| Formula | Symmetry | Case | Theory | Remark | Result |
|---|---|---|---|---|---|
| GaN (wurtzite), Li content 12.5% and Zr content 25% of cation sites | - | cell and ions relaxed to zero stress, single Ga30Zr12Li6N48 SQS cell | DFT (LDA) | the same calculation in HSE06 missed its lab check | calculated band gap (counting any defect levels) 1.60 eV |
| Si28B6P4O75 model of BPSG with three B and two P for every 14 Si | - | reaction P-O + H2O → P-OH + H-O of one molecule with one P-O bond, one typical scissile bond of 1.56 Å, first coordination shell of the attacked P: 4 O, of the leaving O: 1 P and 1 Si subtending 151° | transition-state theory on r2SCAN+rVV10 | not checked against measurements; the glass is a bond-switching model; other bonds change too; the highest of 2 saddles; the H passes by way of another atom; includes the molecule's move from another atom, where it may react more easily; a higher saddle may lie on the way; no tunnelling or back reaction | log₁₀ A (pre-exponential factor A in s⁻¹, with zero-point correction, 25 °C) 15.0; log10 rate coefficient (s⁻¹, molecule already at the bond, 400 °C) -2.1; log₁₀ A (pre-exponential factor A in s⁻¹, with zero-point correction, 400 °C) 14.1; log10 rate coefficient (s⁻¹, molecule already at the bond, 900 °C) 4.6; log₁₀ A (pre-exponential factor A in s⁻¹, with zero-point correction, 900 °C) 13.9 |
| IrCl(CO)3/IrSi(011), Si-terminated, axes b < a < c | - | - | rev-vdW-DF2 | this method missed its lab check; some starts fell apart, so it may be short-lived | energy of adsorption (negative = exothermic) -2.97 eV; ΔE_form, energy zero set by solid Ir and CH4, H2O, HCl and H2 gases 3.36 eV |
| dissociative attachment process e + PtO3 → O + PtO2⁻ in the gas phase | - | - | r2SCAN-D4//ωB97X-D3(BJ) | not checked against measurements | thermochemical threshold at 0 K 0.38 eV |
| SnO2 (P42/mnm) with Ta on 6.25% of the Sn sites (1.7×10²¹ cm⁻³) | - | periodic array of neutral dopants, at the undoped r2SCAN lattice | DFT (r2SCAN) | not checked against measurements | spin–orbit coupling (SOC) contribution to the Fermi level position above the conduction band bottom for rigid-band filling of the pure host to the same electron density -0.001 eV |
| amorphous Si2N2O | - | reaction Si-N + H2O → Si-OH + H-N of one molecule with one Si-N bond, at one 1.75 Å bond picked as typical, with the attacked Si bonded to 1 O and 3 N, and the leaving N to 3 Si at angles of 87° and 134° to the bond, at the transition state | r2SCAN+rVV10 | a learned potential made the glass; the attacked bond doesn't fully break | Bader charge on Si at the site of attack 3.14 e; leaving N Bader charge -2.11 e; atoms-in-molecules (AIM) net charge of the molecule's oxygen -1.38 e; AIM charge on the hydrogen atom being transferred 0.52 e |
| interstitial oxygen impurity at the Σ3 (111)[1-10] symmetric tilt grain boundary in body-centered cubic tungsten | - | oxygen at an areal density of one atom per 0.17 nm² of interface, tensile loading normal to the interface at 0 K, no transverse strain allowed, 30-site bicrystal with a minimum width of 4.5 Å and interfaces 14 Å apart | DFT (r2SCAN) | - | mean lateral stress (at the highest normal stress, tension positive) 10.7 GPa; shear stress on the boundary plane (at the highest normal stress) 0.0 GPa |
| Ir | Fm-3m | free-standing 1.09 nm thick (110) film, 8 atomic layers, with 9.5 N atoms/nm² adsorbed in an ordered layer on the top face, 300 K, current along [1-10] | RPBE on rescaled r2SCAN geometries | not checked against measurements | width-normalised ballistic conductance for a chemical potential shift of -0.2 eV 20.4 G₀/nm; width-normalised ballistic conductance for a chemical potential shift of -0.1 eV 19.6 G₀/nm; width-normalised ballistic conductance for a chemical potential shift of +0.1 eV 19.9 G₀/nm; width-normalised ballistic conductance for a chemical potential shift of +0.2 eV 19.0 G₀/nm |
| Mo on W's site in free-standing monolayer WSSe (Janus 2H) | - | - | hybrid DFT (HSE06) | - | equilibrium charge state at midgap 0.00 e; single stable charge state 0.00 e |
| gaseous Rh(CO)(PMe3)⁺ | - | singlet, cation of: carbonyl(trimethylphosphine)rhodium | r2SCAN-D4//ωB97X-D3(BJ) | - | singlet–triplet electronic energy gap (ET − ES) 0.77 eV |
| a-InGaZnO4 (cooling rate 270 K/ps) | - | O atom (bonded to 1 In, 1 Ga and 1 Zn at 1.84 to 2.02 Å), pristine, quenched model 7 | LAK on r2SCAN geometries | such values missed their lab check; a learned potential made the glass | ¹⁷O quadrupolar coupling constant C_Q 4.68 MHz |
| isolated Al adatom on NH-terminated TiN(111) (1 ML NH on the sites of the next N layer) | - | without surface reaction | r2SCAN+rVV10 | this method missed its lab check; an idealized termination | −E_ads, relative to the free atom (positive for stable adsorption) 3.56 eV |